First-principles data

At the DFT (PBEsol) level, the band of the symmetric Ge-H stretch of GeH3 bonded to Si (one mode per cell) at the reacting site after the step GeH4(g) → GeH3* + H* (at an adatom and the nearest rest atom (bare Si and bare Si)) on clean Si(111)-2×2 with adatoms (lateral cell size 1.5 nm²) (remark: the product may have lower forms) shows a mean length of the stretching bonds of 1.537 Å.
According to rev-vdW-DF2, the band of the symmetric Hf-Cl stretch of Cl bonded to Hf (one mode per cell) at the reacting site after the step O-H* + HfCl4 → O-HfCl3* + HCl on dried amorphous SiO2, with strained, exposed Si and 1.4 free OH per nm² (1.5 nm² cell) (remark: one small patch, and a learned potential made the glass; the product may have lower forms) has a mean length of the stretching bonds of 2.328 Å.